CsKNaAu3Bi2 in R3m, rhombohedral
functional: r2SCAN
mean electron mass: 0.15 m_e

ordered Sc<sub>0.4</sub>In<sub>0.2</sub>Al<sub>0.4</sub>N in R-3m, no. 166
functional: r2SCAN
mean electron mass: 0.46 m_e

ordered Sb<sub>2</sub>Se<sub>0.5</sub>Te<sub>2.5</sub> in R-3m, no. 166
functional: r2SCAN+rVV10
remark: doubtful: the gap is so narrow that the bands may be inverted
mean electron mass: 0.10 m_e

BaAg<sub>2</sub>SiSe<sub>4</sub> in I-42m, no. 121
functional: r2SCAN
mean electron mass: 0.18 m_e

ordered AlAs<sub>0.25</sub>Sb<sub>0.75</sub> in P3m1, no. 156
functional: r2SCAN
mean electron mass: 0.14 m_e

Cd<sub>2</sub>ZrO<sub>4</sub> in Imma, no. 74
functional: r2SCAN
mean electron mass: 0.33 m_e

ordered ScSi<sub>0.5</sub>Ge<sub>0.5</sub>Se<sub>3</sub> in R3, no. 146
functional: HSE06+D3(BJ)
mean electron mass: 0.71 m_e

LiMgGaO<sub>3</sub> in Imm2, no. 44
functional: r2SCAN+rVV10
mean electron mass: 0.35 m_e

ordered Mg<sub>0.875</sub>Hg<sub>0.125</sub>O in Cmmm, no. 65
functional: r2SCAN
mean electron mass: 0.36 m_e

PbAg<sub>2</sub>Se<sub>2</sub> in I4/mmm, no. 139
functional: MS0
remark: doubtful
mean electron mass: 0.10 m_e

BaSiF<sub>6</sub> in Fm-3m, no. 225
functional: LDA
mean electron mass: 0.62 m_e

ordered In<sub>0.5</sub>Al<sub>0.5</sub>Se in P-1, no. 2
functional: PBEsol
remark: doubtful
mean electron mass: 0.27 m_e

MgTl<sub>2</sub>SiTe<sub>4</sub> in I-42m, no. 121
functional: r2SCAN
mean electron mass: 0.42 m_e

SnPtS<sub>4</sub> in P-3m1, no. 164
functional: r2SCAN+D3(BJ)
mean electron mass: 0.45 m_e

Al<sub>2</sub>GaP<sub>3</sub>Ge<sub>3</sub>S<sub>3</sub> in P31m, no. 157
functional: HSE06+D3(BJ)
mean electron mass: 0.41 m_e

CsAuCaTe<sub>2</sub> in Cmme, no. 67
functional: r2SCAN
mean electron mass: 0.62 m_e

Ga3BP4 in P-4m2
functional: r2SCAN
mean electron mass: 0.35 m_e

Sr<sub>2</sub>LuBiO<sub>6</sub> in C2/m, no. 12
functional: MS0
remark: doubtful
mean electron mass: 0.47 m_e

CaPbHf<sub>2</sub>O<sub>6</sub> in Imm2, no. 44
functional: MS2
remark: doubtful
mean electron mass: 0.50 m_e

Sc<sub>5</sub>GaN<sub>6</sub> in Cm, no. 8
functional: TM
remark: doubtful
mean electron mass: 0.90 m_e

ordered Cu<sub>2</sub>ZrSe<sub>2.5</sub>S<sub>0.5</sub> in Cm, no. 8
functional: r2SCAN
mean electron mass: 0.80 m_e

CaAg2SiSe2S2 in C2
functional: HISS
mean electron mass: 0.24 m_e

Cs<sub>5</sub>CuO<sub>2</sub>Te in P4/mmm, no. 123
functional: PBEsol
mean electron mass: 0.48 m_e

Cu<sub>2</sub>CdSnSe<sub>3</sub>S in Cm, no. 8
functional: HSE06
mean electron mass: 0.10 m_e

CsZnI<sub>3</sub> in Cmc2<sub>1</sub>, no. 36
functional: r2SCAN+D3(BJ)-ATM
mean electron mass: 0.38 m_e

Rb2Li3I5 in C2/m
functional: r2SCAN
mean electron mass: 0.32 m_e

SrPbF<sub>6</sub> in Fm-3m, no. 225
functional: PBEsol
mean electron mass: 0.93 m_e

CuAlSSe in Cc
functional: r2SCAN
mean electron mass: 0.19 m_e

CuGaC<sub>4</sub>P<sub>2</sub>N<sub>2</sub> in Cmm2, no. 35
functional: r2SCAN
remark: doubtful
mean electron mass: 1.62 m_e

YAlCO in R-3m, no. 166
functional: LDA
mean electron mass: 0.38 m_e

Na<sub>2</sub>AgScCl<sub>6</sub> in R-3, no. 148
functional: r2SCAN+D3(BJ)-ATM
mean electron mass: 1.65 m_e

CdAg2SnS4 in I-4
functional: r2SCAN+rVV10
mean electron mass: 0.13 m_e